Relaxed structures from a DFT study of these cases:
- tetrakis(dimethylamido)hafnium adsorbed on a full inhibitor layer of 1-hexene (bound by BuCHCH2 → C6H11* + ½ H2; 4.4 per nm²) on bare Ru(0001)
- the reaction Hf(NMe2)4 → C8H23HfN4* + H* (by C-H scission; Hf(NMe2)4 = tetrakis(dimethylamido)hafnium) at a full inhibitor layer of 1-hexene (bound by BuCHCH2 → C6H11* + ½ H2; 4.4 per nm²) on bare Ru(0001)
- the reaction Hf(NMe2)4 → Hf(NMe2)3* + NMe2* (Hf(NMe2)4 = tetrakis(dimethylamido)hafnium) at a full inhibitor layer of 1-hexene (bound by BuCHCH2 → C6H11* + ½ H2; 4.4 per nm²) on bare Ru(0001)
- tetrakis(dimethylamido)hafnium adsorbed on a full inhibitor layer of 1-hexene (bound by BuCHCH2 → C6H11* + ½ H2; 4.4 per nm²), less one molecule per cell, on bare Ru(0001)
- the reaction Hf(NMe2)4 → C8H23HfN4* + H* (by C-H scission; Hf(NMe2)4 = tetrakis(dimethylamido)hafnium) at a full inhibitor layer of 1-hexene (bound by BuCHCH2 → C6H11* + ½ H2; 4.4 per nm²), less one molecule per cell, on bare Ru(0001)
- the reaction Hf(NMe2)4 → Hf(NMe2)3* + NMe2* (Hf(NMe2)4 = tetrakis(dimethylamido)hafnium) at a full inhibitor layer of 1-hexene (bound by BuCHCH2 → C6H11* + ½ H2; 4.4 per nm²), less one molecule per cell, on bare Ru(0001)

They can include metastable forms and reference structures, such as a clean host or a free molecule. Learned potentials proposed many of the starting structures, and made any amorphous part.

A slab (C44H90HfN4Ru100), relaxed in r2SCAN+rVV10 with the first 50 atoms held:
239
Lattice="13.485 0 0 -6.7425 11.6784 0 0 0 30" pbc="T T F"
Ru 0 1.557 6
Ru 2.697 1.557 6
Ru 5.394 1.557 6
Ru 8.091 1.557 6
Ru 10.788 1.557 6
Ru -1.349 3.893 6
Ru 1.348 3.893 6
Ru 4.045 3.893 6
Ru 6.742 3.893 6
Ru 9.439 3.893 6
Ru -2.697 6.229 6
Ru 0 6.229 6
Ru 2.697 6.229 6
Ru 5.394 6.229 6
Ru 8.091 6.229 6
Ru -4.046 8.564 6
Ru -1.349 8.564 6
Ru 1.348 8.564 6
Ru 4.045 8.564 6
Ru 6.742 8.564 6
Ru -5.394 10.9 6
Ru -2.697 10.9 6
Ru 0 10.9 6
Ru 2.697 10.9 6
Ru 5.394 10.9 6
Ru 1.348 0.779 8.126
Ru 4.045 0.779 8.126
Ru 6.742 0.779 8.126
Ru 9.439 0.779 8.126
Ru 12.136 0.779 8.126
Ru 0 3.114 8.126
Ru 2.697 3.114 8.126
Ru 5.394 3.114 8.126
Ru 8.091 3.114 8.126
Ru 10.788 3.114 8.126
Ru -1.349 5.45 8.126
Ru 1.348 5.45 8.126
Ru 4.045 5.45 8.126
Ru 6.742 5.45 8.126
Ru 9.439 5.45 8.126
Ru -2.697 7.786 8.126
Ru 0 7.786 8.126
Ru 2.697 7.786 8.126
Ru 5.394 7.786 8.126
Ru 8.091 7.786 8.126
Ru -4.046 10.121 8.126
Ru -1.349 10.121 8.126
Ru 1.348 10.121 8.126
Ru 4.045 10.121 8.126
Ru 6.742 10.121 8.126
Ru 2.714 1.556 10.204
Ru 5.383 1.556 10.227
Ru 10.775 1.552 10.249
Ru -1.35 3.889 10.248
Ru 6.742 3.9 10.234
Ru -2.7 6.219 10.185
Ru 2.699 6.225 10.192
Ru -1.35 8.551 10.242
Ru 4.042 8.55 10.247
Ru -5.394 10.911 10.241
Ru -2.704 10.914 10.234
Ru 2.7 10.908 10.23
Ru 5.4 10.904 10.25
Ru -0.004 1.547 10.263
Ru 8.08 1.55 10.269
Ru 1.335 3.892 10.252
Ru 4.053 3.903 10.276
Ru 9.432 3.901 10.258
Ru 0.01 6.23 10.265
Ru 5.391 6.231 10.259
Ru 8.104 6.227 10.28
Ru -4.038 8.555 10.256
Ru 1.363 8.558 10.262
Ru 6.739 8.58 10.263
Ru 0.003 10.912 10.255
Ru 6.754 0.791 12.323
Ru 9.429 0.824 12.299
Ru 0.007 3.128 12.293
Ru 2.651 3.09 12.268
Ru 8.114 3.123 12.299
Ru 10.754 3.084 12.287
Ru -1.352 5.427 12.316
Ru 4.053 5.459 12.336
Ru 6.727 5.465 12.3
Ru 0.006 7.785 12.284
Ru 5.461 7.78 12.3
Ru 8.025 7.786 12.294
Ru -1.343 10.092 12.293
Ru 4.048 10.111 12.319
Ru 6.733 10.125 12.318
Ru 1.358 0.757 12.354
Ru 3.983 0.792 12.372
Ru 12.131 0.822 12.387
Ru 5.408 3.151 12.36
Ru 1.32 5.435 12.37
Ru 9.398 5.433 12.393
Ru -2.676 7.835 12.446
Ru -4.031 10.113 12.379
Ru 1.339 10.123 12.369
Ru 2.702 7.839 12.49
C 5.254 1.55 13.765
C -2.712 6.285 13.751
C 2.644 6.264 13.783
C 0.122 0.256 13.882
C -2.725 9.272 13.858
C 2.668 9.312 13.866
H 6.19 0.903 14.092
H 3.636 5.708 14.128
H -1.688 5.751 14.083
H -1.772 9.848 14.184
H 3.64 9.887 14.174
H 6.803 10.915 14.353
C 12.766 1.237 14.48
H -0.315 2.264 14.486
C 5.217 2.749 14.537
C 1.525 5.815 14.54
C 9.722 5.823 14.584
C -3.85 9.662 14.609
C 1.549 9.782 14.592
H 4.235 3.115 14.833
H 0.8 6.577 14.837
H -4.609 8.896 14.778
H 8.974 6.556 14.892
H 0.785 9.049 14.86
H 9.107 0.009 15.113
H 2.303 3.898 15.073
H 7.233 2.551 15.19
H 10.62 3.966 15.155
H 6.595 4.177 15.349
H 4.66 7.219 15.439
H -3.018 11.448 15.416
C 6.336 3.12 15.478
H 0.612 4.123 15.469
C 1.585 4.632 15.467
C 1.625 10.973 15.504
H 0.665 11.501 15.489
C 9.991 4.749 15.603
H 6.354 6.734 15.576
C 11.956 0.972 15.724
C -3.797 10.72 15.67
H -4.74 11.274 15.693
H 4.789 11.642 15.695
H 11.114 1.672 15.784
H 5.359 9.562 15.784
H 9.057 4.265 15.91
H 7.029 9.025 15.934
C 5.44 6.936 16.164
H -2.088 8.63 16.407
H -1.865 5.849 16.487
C 6.102 9.192 16.509
H 5.138 5.996 16.64
H 0.249 0.479 16.836
H 5.927 0.72 16.756
H 4.358 1.478 16.755
C -2.783 5.346 16.823
C -0.613 1.151 16.939
H -0.196 2.164 16.89
C 1.953 5.006 16.904
H 2.823 5.673 16.902
H -1.381 10.149 16.929
C 1.957 10.605 16.95
C 5.997 2.863 16.954
C -3.528 10.096 17.047
H 2.908 10.056 16.986
N 5.65 7.98 17.147
C 5.342 1.516 17.233
C -2.166 9.419 17.164
H 6.291 9.975 17.246
H 5.347 3.664 17.332
H 1.13 5.583 17.344
H -3.411 6.133 17.259
H -4.315 9.362 17.267
H 1.191 9.919 17.332
H 3.136 3.279 17.36
H -1.767 3.569 17.43
H 9.584 0.804 17.473
H 6.923 2.936 17.536
H 7.858 0.74 17.727
H 1.431 3.06 17.651
C 8.779 0.16 17.84
C 2.247 3.779 17.76
H -3.619 10.877 17.813
C -2.428 4.315 17.882
H 7.888 6.477 18.031
H 10.15 3.776 18.185
H 7.852 4.725 18.214
H 2.326 7.896 18.159
C 12.233 0.949 18.304
H 11.333 1.564 18.384
H 5.162 11.588 18.416
C -1.92 8.821 18.542
H -0.942 8.335 18.602
C 5.205 1.239 18.723
H -0.832 5.441 18.822
C 7.756 5.672 18.764
H -2.676 8.068 18.78
H 4.738 0.272 18.914
C -1.754 4.924 19.103
Hf 5.473 7.548 19.129
H 6.18 1.24 19.217
H 4.594 2.008 19.204
C 2.451 4.104 19.232
C 2.252 7.713 19.232
H 0.044 2.353 19.323
H -1.961 9.585 19.323
C 2.253 11.508 19.309
H 0.597 0.682 19.414
C -0.292 1.319 19.427
H 3.255 4.835 19.361
N 6.47 5.785 19.422
H 1.589 6.85 19.385
H 8.267 8.438 19.379
H 3.131 10.871 19.447
H 8.597 5.724 19.474
H -2.404 5.658 19.586
H 1.542 4.531 19.665
H 1.765 8.584 19.693
H 1.391 10.974 19.718
H 2.701 3.212 19.811
H -1.5 4.165 19.845
N 3.561 7.483 19.794
H 9.141 0.733 19.908
H 6.301 3.724 19.853
H -5.271 10.098 19.971
N 6.411 9.008 20.196
C 7.859 9.076 20.169
H 12.724 1.221 20.408
C 6.251 4.702 20.353
H 5.266 4.781 20.818
H 8.308 8.75 21.121
H 7.005 4.692 21.157
C 3.503 7.175 21.211
H 4.77 9.793 21.243
H 6.179 10.86 21.181
C 5.862 9.814 21.266
H 2.951 6.244 21.409
H 4.513 7.049 21.628
H 3.02 7.98 21.785
H 6.189 9.458 22.256

A slab (C36H66Ru100), relaxed in r2SCAN+rVV10 with the first 50 atoms held:
202
Lattice="13.485 0 0 -6.7425 11.6784 0 0 0 27.5" pbc="T T F"
Ru 0 1.557 6
Ru 2.697 1.557 6
Ru 5.394 1.557 6
Ru 8.091 1.557 6
Ru 10.788 1.557 6
Ru -1.349 3.893 6
Ru 1.348 3.893 6
Ru 4.045 3.893 6
Ru 6.742 3.893 6
Ru 9.439 3.893 6
Ru -2.697 6.229 6
Ru 0 6.229 6
Ru 2.697 6.229 6
Ru 5.394 6.229 6
Ru 8.091 6.229 6
Ru -4.046 8.564 6
Ru -1.349 8.564 6
Ru 1.348 8.564 6
Ru 4.045 8.564 6
Ru 6.742 8.564 6
Ru -5.394 10.9 6
Ru -2.697 10.9 6
Ru 0 10.9 6
Ru 2.697 10.9 6
Ru 5.394 10.9 6
Ru 1.348 0.779 8.126
Ru 4.045 0.779 8.126
Ru 6.742 0.779 8.126
Ru 9.439 0.779 8.126
Ru 12.136 0.779 8.126
Ru 0 3.114 8.126
Ru 2.697 3.114 8.126
Ru 5.394 3.114 8.126
Ru 8.091 3.114 8.126
Ru 10.788 3.114 8.126
Ru -1.349 5.45 8.126
Ru 1.348 5.45 8.126
Ru 4.045 5.45 8.126
Ru 6.742 5.45 8.126
Ru 9.439 5.45 8.126
Ru -2.697 7.786 8.126
Ru 0 7.786 8.126
Ru 2.697 7.786 8.126
Ru 5.394 7.786 8.126
Ru 8.091 7.786 8.126
Ru -4.046 10.121 8.126
Ru -1.349 10.121 8.126
Ru 1.348 10.121 8.126
Ru 4.045 10.121 8.126
Ru 6.742 10.121 8.126
Ru 2.713 1.556 10.204
Ru 5.383 1.554 10.228
Ru -1.35 3.888 10.246
Ru 1.336 3.891 10.246
Ru 6.743 3.899 10.23
Ru -2.7 6.221 10.184
Ru 2.7 6.224 10.19
Ru -1.353 8.55 10.245
Ru 4.041 8.552 10.246
Ru -5.393 10.911 10.242
Ru -2.706 10.915 10.235
Ru 2.7 10.909 10.232
Ru -0.002 1.549 10.266
Ru 8.08 1.548 10.272
Ru 10.775 1.554 10.252
Ru 4.053 3.905 10.272
Ru 9.432 3.9 10.256
Ru 0.01 6.232 10.265
Ru 5.39 6.231 10.258
Ru 8.103 6.228 10.277
Ru -4.037 8.555 10.258
Ru 1.363 8.561 10.263
Ru 6.74 8.578 10.259
Ru 0.003 10.913 10.258
Ru 5.397 10.904 10.258
Ru 6.757 0.795 12.335
Ru 9.427 0.823 12.301
Ru 0.007 3.139 12.29
Ru 2.646 3.089 12.266
Ru 8.114 3.123 12.296
Ru 10.759 3.081 12.29
Ru 5.403 3.153 12.348
Ru -1.35 5.423 12.314
Ru 4.054 5.459 12.336
Ru 6.727 5.466 12.296
Ru 0.005 7.784 12.284
Ru 5.462 7.778 12.297
Ru 8.027 7.782 12.293
Ru -1.347 10.094 12.292
Ru 4.038 10.11 12.32
Ru 6.734 10.119 12.326
Ru 1.351 0.769 12.362
Ru 3.992 0.793 12.372
Ru 12.131 0.817 12.387
Ru 1.321 5.433 12.366
Ru 9.403 5.432 12.383
Ru -4.025 10.12 12.378
Ru 1.337 10.121 12.374
Ru -2.684 7.833 12.466
Ru 2.707 7.835 12.475
C 5.259 1.566 13.77
C -2.711 6.267 13.758
C 2.647 6.264 13.783
C 0.116 0.166 13.852
C -2.729 9.279 13.869
C 2.639 9.281 13.876
H 6.208 0.959 14.125
H -1.675 5.746 14.078
H 3.636 5.725 14.145
H -1.76 9.846 14.174
H 3.578 9.855 14.224
H 6.814 10.764 14.238
C 5.142 2.783 14.509
C 1.509 5.838 14.527
C 12.724 1.023 14.565
C 9.733 5.749 14.575
C -3.83 9.718 14.627
C 1.473 9.659 14.579
H -0.434 2.062 14.674
H 0.732 8.873 14.747
H 4.131 3.091 14.777
H 0.797 6.617 14.809
H -4.621 8.99 14.816
H 8.975 6.45 14.925
H 10.649 3.861 14.984
H 2.146 3.862 15.063
H 6.42 4.337 15.241
H 7.137 2.734 15.257
H -2.919 11.494 15.367
H 2.151 11.531 15.375
C 6.205 3.283 15.455
H 0.495 4.242 15.507
C 10.01 4.593 15.5
C 1.51 4.662 15.468
H 4.745 11.233 15.527
C 1.455 10.724 15.637
C 11.905 0.547 15.732
H 9.08 4.07 15.746
C -3.723 10.807 15.655
H 0.457 11.176 15.678
H -4.641 11.401 15.669
H 11.058 1.224 15.898
H -2.052 8.719 16.417
H -1.893 5.65 16.515
H 4.465 1.463 16.79
C -2.776 5.053 16.783
H 2.975 5.436 16.849
H 6.826 11.414 16.829
H 6.152 1.026 16.921
C 5.805 3.139 16.927
C 1.96 5.02 16.884
H -1.312 10.227 16.925
C 12.788 0.491 16.985
H 2.827 9.748 16.985
C 1.8 10.134 17.008
H -0.169 1.446 17.095
H -1.657 3.255 17.1
H 4.98 3.828 17.149
C -3.455 10.225 17.051
H 1.155 9.265 17.194
C -2.111 9.514 17.169
C 5.396 1.722 17.304
H 10.046 5.726 17.342
H 1.317 5.82 17.277
H -4.26 9.525 17.312
H 2.576 3.034 17.431
H 6.647 3.457 17.554
C 11.139 3.892 17.669
H 0.909 3.401 17.823
C 1.921 3.822 17.824
H -3.505 11.037 17.787
H 9.002 0.334 17.944
H 10.268 3.267 17.899
C 1.64 11.131 18.147
H 4.754 10.911 18.15
H 0.604 11.483 18.166
C 12.033 0.181 18.268
H 11.268 0.948 18.431
C -1.868 8.92 18.55
H -0.896 8.425 18.607
H -0.811 4.978 18.746
C 5.231 1.534 18.804
H -2.632 8.177 18.794
C -1.678 4.346 18.959
H 4.947 0.509 19.054
H 4.459 2.198 19.199
C 2.324 4.174 19.249
H 6.161 1.759 19.333
H 3.339 4.578 19.282
H -1.896 9.689 19.326
H 6.97 11.008 19.344
C 12.958 0.11 19.475
H 3.016 10.17 19.528
C 1.99 10.544 19.507
H 0.003 1.057 19.613
H -1.332 3.499 19.556
H -2.367 4.93 19.573
H 1.654 4.93 19.666
H 1.33 9.707 19.747
H 2.29 3.302 19.905
H 1.888 11.285 20.302
H 5.667 11.574 20.394

A slab (C36H66Ru100), relaxed in r2SCAN+rVV10 with the first 50 atoms held:
202
Lattice="13.485 0 0 -6.7425 11.6784 0 0 0 27.5" pbc="T T F"
Ru 0 1.557 6
Ru 2.697 1.557 6
Ru 5.394 1.557 6
Ru 8.091 1.557 6
Ru 10.788 1.557 6
Ru -1.349 3.893 6
Ru 1.348 3.893 6
Ru 4.045 3.893 6
Ru 6.742 3.893 6
Ru 9.439 3.893 6
Ru -2.697 6.229 6
Ru 0 6.229 6
Ru 2.697 6.229 6
Ru 5.394 6.229 6
Ru 8.091 6.229 6
Ru -4.046 8.564 6
Ru -1.349 8.564 6
Ru 1.348 8.564 6
Ru 4.045 8.564 6
Ru 6.742 8.564 6
Ru -5.394 10.9 6
Ru -2.697 10.9 6
Ru 0 10.9 6
Ru 2.697 10.9 6
Ru 5.394 10.9 6
Ru 1.348 0.779 8.126
Ru 4.045 0.779 8.126
Ru 6.742 0.779 8.126
Ru 9.439 0.779 8.126
Ru 12.136 0.779 8.126
Ru 0 3.114 8.126
Ru 2.697 3.114 8.126
Ru 5.394 3.114 8.126
Ru 8.091 3.114 8.126
Ru 10.788 3.114 8.126
Ru -1.349 5.45 8.126
Ru 1.348 5.45 8.126
Ru 4.045 5.45 8.126
Ru 6.742 5.45 8.126
Ru 9.439 5.45 8.126
Ru -2.697 7.786 8.126
Ru 0 7.786 8.126
Ru 2.697 7.786 8.126
Ru 5.394 7.786 8.126
Ru 8.091 7.786 8.126
Ru -4.046 10.121 8.126
Ru -1.349 10.121 8.126
Ru 1.348 10.121 8.126
Ru 4.045 10.121 8.126
Ru 6.742 10.121 8.126
Ru -0.003 1.577 10.23
Ru 5.379 1.552 10.23
Ru -1.341 3.89 10.243
Ru 1.335 3.897 10.23
Ru 6.743 3.893 10.231
Ru -2.703 6.223 10.188
Ru 2.702 6.223 10.191
Ru 4.04 8.548 10.248
Ru 6.745 8.576 10.248
Ru -2.7 10.906 10.235
Ru 2.694 10.901 10.227
Ru 2.71 1.548 10.253
Ru 8.087 1.549 10.267
Ru 10.786 1.541 10.269
Ru 4.063 3.903 10.275
Ru 9.428 3.9 10.251
Ru 0.014 6.227 10.263
Ru 5.397 6.227 10.252
Ru 8.105 6.223 10.276
Ru -4.032 8.557 10.257
Ru -1.354 8.55 10.25
Ru 1.364 8.562 10.266
Ru -5.397 10.909 10.258
Ru 0.003 10.907 10.261
Ru 5.4 10.904 10.263
Ru 1.375 0.775 12.324
Ru 6.768 0.79 12.327
Ru 9.42 0.818 12.298
Ru 2.691 3.127 12.265
Ru 8.123 3.118 12.295
Ru 10.743 3.085 12.279
Ru -1.341 5.426 12.311
Ru 4.063 5.458 12.335
Ru 6.729 5.461 12.295
Ru 0.007 7.783 12.284
Ru 5.476 7.784 12.292
Ru 8.032 7.78 12.291
Ru -1.346 10.087 12.304
Ru 4.071 10.099 12.321
Ru 6.729 10.08 12.289
Ru 4.006 0.789 12.382
Ru 12.117 0.765 12.36
Ru -0.006 3.138 12.373
Ru 5.411 3.151 12.36
Ru 1.317 5.427 12.367
Ru 9.408 5.431 12.384
Ru -4.047 10.125 12.386
Ru 1.34 10.121 12.378
Ru -2.683 7.838 12.474
Ru 2.698 7.83 12.476
C 5.294 1.544 13.762
C -0.025 1.661 13.773
C -2.701 6.271 13.758
C 2.666 6.254 13.777
C -2.733 9.284 13.882
C 2.677 9.288 13.863
H 6.241 0.908 14.102
H 0.994 1.154 14.109
H 3.675 5.729 14.127
H -1.66 5.757 14.071
H -1.763 9.846 14.192
H 3.656 9.819 14.188
C 12.379 1.117 14.534
C 5.223 2.753 14.521
C 1.554 5.781 14.534
C 9.756 5.736 14.579
C -3.841 9.733 14.632
C 1.565 9.736 14.607
H 11.593 1.805 14.845
H 4.234 3.075 14.844
H -4.625 9.003 14.841
H 0.789 8.998 14.808
H 2.22 3.784 14.91
H 10.713 3.866 14.928
H 8.992 6.421 14.946
H 0.835 6.534 14.865
H 8.365 0.158 15.1
H 7.288 2.776 15.055
H 6.631 10.977 15.083
H -2.997 11.581 15.3
C 6.339 3.175 15.44
H 6.437 4.269 15.427
C 1.616 4.558 15.409
H 0.61 4.127 15.487
C 10.071 4.571 15.479
H 4.92 11.006 15.453
C 5.825 11.623 15.462
C -3.741 10.847 15.634
C 1.658 10.864 15.61
H 9.161 4.024 15.739
H -4.694 11.384 15.691
H 2.645 10.821 16.091
H -0.404 11.008 16.227
H -1.855 5.682 16.469
C -2.678 5.011 16.749
H 3.195 5.216 16.726
C 0.574 10.807 16.685
H 5.886 1.618 16.848
C 2.178 4.809 16.807
H 0.077 8.7 16.812
C 12.852 0.37 16.902
H 0.253 1.018 16.927
C 6.107 2.691 16.871
H -1.428 3.28 16.875
H -2.423 9.8 16.99
C -3.384 10.329 17.03
H 2.79 2.773 17.108
H 2.531 8.732 17.167
H 12.016 0.984 17.261
H 5.212 3.177 17.278
H 1.58 5.577 17.314
H -4.125 9.583 17.343
H 8.165 2.402 17.404
H 10.134 5.601 17.383
H 0.756 11.62 17.397
C -2.111 3.833 17.531
C 0.507 9.481 17.45
H 7.183 10.294 17.526
C 2.197 3.53 17.637
H 1.178 3.129 17.694
H 5.449 10.187 17.744
H 4.2 0.485 17.766
C 7.29 2.933 17.799
H 10.564 3.138 17.783
H 7.552 3.998 17.79
C 6.304 10.867 17.842
H 2.478 0.331 18.031
C 1.856 9.008 17.981
C -3.321 11.45 18.059
H -0.194 9.599 18.282
H -0.557 4.938 18.557
H 1.741 8.13 18.619
H 2.346 9.788 18.572
C -1.376 4.254 18.795
C 2.748 3.73 19.041
H 3.759 4.145 19.011
C 7.009 2.479 19.225
H 6.751 1.417 19.253
H -0.95 3.396 19.319
C 6.454 11.296 19.296
H 0.551 0.307 19.418
H -2.046 4.77 19.488
H -2.117 10.403 19.527
C -3.06 10.951 19.473
H 12.296 0.132 19.643
H 2.79 2.789 19.593
H 6.165 3.029 19.649
H 2.124 4.425 19.61
H -3.853 10.275 19.801
H 7.87 2.632 19.878
H 6.624 10.442 19.955
H 3.736 0.097 20.187

A slab (C44H90HfN4Ru100), relaxed in r2SCAN+rVV10 with the first 50 atoms held:
239
Lattice="13.485 0 0 -6.7425 11.6784 0 0 0 30" pbc="T T F"
Ru 0 1.557 6
Ru 2.697 1.557 6
Ru 5.394 1.557 6
Ru 8.091 1.557 6
Ru 10.788 1.557 6
Ru -1.349 3.893 6
Ru 1.348 3.893 6
Ru 4.045 3.893 6
Ru 6.742 3.893 6
Ru 9.439 3.893 6
Ru -2.697 6.229 6
Ru 0 6.229 6
Ru 2.697 6.229 6
Ru 5.394 6.229 6
Ru 8.091 6.229 6
Ru -4.046 8.564 6
Ru -1.349 8.564 6
Ru 1.348 8.564 6
Ru 4.045 8.564 6
Ru 6.742 8.564 6
Ru -5.394 10.9 6
Ru -2.697 10.9 6
Ru 0 10.9 6
Ru 2.697 10.9 6
Ru 5.394 10.9 6
Ru 1.348 0.779 8.126
Ru 4.045 0.779 8.126
Ru 6.742 0.779 8.126
Ru 9.439 0.779 8.126
Ru 12.136 0.779 8.126
Ru 0 3.114 8.126
Ru 2.697 3.114 8.126
Ru 5.394 3.114 8.126
Ru 8.091 3.114 8.126
Ru 10.788 3.114 8.126
Ru -1.349 5.45 8.126
Ru 1.348 5.45 8.126
Ru 4.045 5.45 8.126
Ru 6.742 5.45 8.126
Ru 9.439 5.45 8.126
Ru -2.697 7.786 8.126
Ru 0 7.786 8.126
Ru 2.697 7.786 8.126
Ru 5.394 7.786 8.126
Ru 8.091 7.786 8.126
Ru -4.046 10.121 8.126
Ru -1.349 10.121 8.126
Ru 1.348 10.121 8.126
Ru 4.045 10.121 8.126
Ru 6.742 10.121 8.126
Ru 10.781 1.544 10.248
Ru -0.007 1.571 10.245
Ru 2.698 1.552 10.243
Ru 5.379 1.552 10.223
Ru -1.346 3.899 10.243
Ru 1.346 3.907 10.21
Ru 6.74 3.895 10.237
Ru -2.704 6.217 10.189
Ru 2.702 6.222 10.188
Ru 5.393 6.222 10.246
Ru -1.349 8.557 10.232
Ru -2.703 10.905 10.236
Ru 2.694 10.901 10.236
Ru 8.085 1.553 10.261
Ru 4.061 3.9 10.269
Ru 9.427 3.908 10.264
Ru 0.013 6.226 10.264
Ru 8.113 6.214 10.274
Ru 4.041 8.549 10.257
Ru -4.048 8.558 10.259
Ru 1.368 8.563 10.265
Ru 6.751 8.589 10.25
Ru -5.411 10.915 10.256
Ru 0.007 10.917 10.255
Ru 5.406 10.895 10.274
Ru 6.773 0.801 12.333
Ru 9.396 0.794 12.282
Ru 1.373 0.851 12.322
Ru -0.008 3.108 12.339
Ru 2.664 3.1 12.261
Ru 8.099 3.131 12.297
Ru 10.747 3.065 12.297
Ru -1.348 5.449 12.309
Ru 4.059 5.448 12.327
Ru 6.733 5.421 12.274
Ru 0.008 7.78 12.27
Ru 5.433 7.777 12.281
Ru 8.057 7.773 12.278
Ru -1.335 10.102 12.282
Ru 4.028 10.127 12.295
Ru 4.002 0.793 12.365
Ru 12.107 0.804 12.376
Ru 5.396 3.148 12.361
Ru 1.309 5.424 12.355
Ru 9.398 5.441 12.427
Ru -2.667 7.859 12.425
Ru -4.013 10.129 12.426
Ru 1.323 10.108 12.394
Ru 6.692 10.087 12.433
Ru 2.701 7.821 12.48
H -5.388 10.948 13.253
C -2.676 6.33 13.728
C 5.282 1.545 13.753
C 2.658 6.22 13.766
C 2.547 9.22 13.924
C -2.66 9.269 13.869
C -0.461 1.969 13.98
H 6.24 0.956 14.122
H 3.658 5.663 14.114
H -1.65 5.789 14.062
H -1.678 9.833 14.143
H 10.996 2.757 14.169
H 7.052 7.171 14.179
C 11.634 1.806 14.261
H 3.425 9.79 14.332
H 5.296 7.604 14.384
C 5.105 2.754 14.498
C 1.536 5.766 14.523
C 1.337 9.517 14.589
C 6.344 9.946 14.639
H 5.257 10.122 14.633
H 0.261 1.498 14.665
C 9.813 5.998 14.663
H 0.603 8.707 14.664
C -3.73 9.737 14.651
H 4.077 2.993 14.772
H 2.028 3.706 14.857
H 0.839 6.538 14.858
H 9.079 6.769 14.896
C 6.291 7.563 14.916
H -4.543 9.048 14.883
H 10.152 0.458 15.031
H 6.821 10.844 15.047
H 7.128 3.122 15.138
H 1.244 11.549 15.293
C 11.038 0.993 15.397
C 1.532 4.532 15.389
H -2.704 11.471 15.36
C 6.102 3.237 15.516
H 0.491 4.204 15.506
H 10.811 4.306 15.487
N 6.648 8.813 15.476
H -4.436 11.579 15.5
C -3.594 10.884 15.616
H 11.763 0.228 15.689
H 5.95 4.313 15.682
H 6.173 6.764 15.661
C 1.25 10.533 15.707
C 10.194 5.139 15.832
H -0.861 10.296 15.97
H 3.983 8.876 16.184
H 9.875 2.537 16.345
H 9.314 4.711 16.325
H -1.628 6.427 16.289
H 3.653 7.147 16.315
H 2.164 10.459 16.31
C 10.65 1.815 16.622
H 3.252 4.863 16.649
C 0.032 10.336 16.602
H 6.247 1.436 16.658
C 5.923 2.469 16.824
C 2.174 4.692 16.766
C -2.466 5.969 16.831
H 11.517 2.405 16.942
C 3.76 8.074 16.896
H 0.568 8.272 16.959
H 0.634 0.314 17.058
H 4.854 2.414 17.062
H 2.287 2.576 17.06
H -2.856 9.544 17.149
C -3.52 10.414 17.072
H -3.07 6.807 17.205
H -0.085 11.216 17.24
H 1.776 5.58 17.273
H 2.778 8.295 17.33
H 7.273 6.043 17.431
H -4.505 10.053 17.402
C 0.102 9.103 17.504
H 9.143 0.596 17.555
C 1.946 3.454 17.624
H -1.313 4.331 17.586
Hf 6.539 8.934 17.551
H 7.715 3.229 17.738
H -0.91 8.764 17.749
H 4.727 0.087 17.76
H 3.113 0.739 17.839
C 10.145 0.97 17.789
H 0.868 3.315 17.77
H 10.783 0.084 17.906
N 4.785 7.988 17.917
C 6.665 3.063 18.009
C -1.92 5.148 17.992
C -3.045 11.509 18.018
C 0.218 0.356 18.07
H -0.606 1.082 18.056
H 6.245 4.051 18.221
H 8.805 5.904 18.298
C 7.78 6.29 18.369
H 10.739 4.67 18.529
H -0.206 6.391 18.45
N 6.525 10.731 18.51
H 4.265 6.055 18.607
N 7.753 7.712 18.628
H 1.846 9.803 18.614
H 0.995 0.767 18.732
H 3.732 3.611 18.842
C 0.855 9.378 18.801
H 9.462 2.635 19.002
C 2.651 3.512 18.971
C -1.074 5.965 18.959
C 4.421 7.079 18.978
H 7.028 1.212 19.082
C 10.1 1.753 19.095
H 7.279 5.731 19.173
C 6.576 2.192 19.254
H 11.097 2.102 19.378
H -1.645 6.796 19.383
H 0.991 8.47 19.392
H 0.302 10.097 19.413
H 5.532 2.03 19.536
H 3.481 7.387 19.463
C -3.126 11.126 19.486
H 2.468 2.612 19.563
H 2.309 4.371 19.554
H 5.199 7.046 19.744
H -3.936 7.82 19.742
H -2.584 10.196 19.681
H -0.71 5.353 19.787
C 8.471 8.022 19.844
H -4.163 10.973 19.793
H 9.709 1.148 19.916
C 5.991 10.769 19.858
H 5.124 11.439 19.941
H 4.044 0.223 20.125
H 7.086 2.647 20.105
H -5.131 9.073 20.108
H 5.666 9.773 20.176
H 6.747 11.119 20.579
H 8.108 7.414 20.687
